Calculated properties

| Compound | System | Functional | Remark | Result |
|---|---|---|---|---|
| lone Co adatom at a step of Pd(100) whose edge runs along a close-packed row | - | r2SCAN+rVV10 | this method missed its lab check on barriers; the slab's magnetism may be an artefact | diffusion barrier for hops on the terrace above the step 0.938 eV; diffusion barrier for hopping along the lower step edge 0.610 eV; hopping barrier for interlayer transport down the step, measured from the upper-edge site 1.197 eV; ES barrier for descent by hopping, E_saddle(step) − E_saddle(terrace) 0.383 eV; step-edge exchange barrier for downward transport, referenced to the adatom at the upper edge 0.522 eV; additional step-edge barrier for exchange descent, taken as descent saddle energy minus terrace saddle energy -0.293 eV |
| Cu-on-Al substitutional defect at a CsCl-type NiAl Σ5 (210)[001] symmetric tilt CSL boundary | 1.36 solute atoms per nm² | r2SCAN + Landauer transport | this method missed its lab check on pure metals' clean boundaries; may not be converged | solute-induced increase in specific grain boundary resistance 0.039 fΩ m²; areal resistance 0.856 fΩ m²; mean reflection coefficient for electrons 46.6 %; area-normalized Landauer conductance 0.5438 ×10¹⁵ S/m² |
| a-InGaZnO4 at a low density of 4.75 g/cm³ | In atom (with a share of the trapped electrons; neighbours O at 2.12, 2.13, 2.25, 2.28 and 2.37 Å; nearest metal In at 2.80 Å; 2.38 Å from the defect) at an O vacancy with one H 3.0 Å away (charge -1; as H on metal; the missing O was bonded to 2 In and 1 Zn; the metals nearest to the vacant site are In at 1.4 Å, In at 2.4 Å, Zn at 2.6 Å, Ga at 3.1 Å and In at 3.7 Å) | r²SCAN | a learned potential made the glass; metals trap two of the electrons, and in HSE06 such forms are almost never as stable as charge +1 | excess s-electron population in the atomic sphere over that of the same atom in the absence of the defect 0.07 |
| 4H-SiC | titanium atom occupying a silicon lattice site neighboring a chlorine atom occupying a carbon lattice site (TiSi–ClC), 4H polytype, charge 0, spin 1/2, on the quasi-cubic site of C and the quasi-cubic site of Si, about Cs symmetry, nucleus: C with 3 Si at 1.83 to 1.84 Å and 1 Ti at 2.03 Å, 2.03 Å from the atom with the most spin, mean of 2 alike | HSE06 | the ground state is unsure | ¹³C isotropic hyperfine parameter a_iso -8.49 MHz; anisotropic ¹³C HFC A_aniso (A∥ = A_iso + 2A_aniso) 2.35 MHz; net spin within the atom's Voronoi cell 0.025 electrons; net s-electron spin within the atom's projector augmented-wave sphere -0.001 electrons; p-projected spin magnetization within the atom's PAW sphere 0.003 electrons |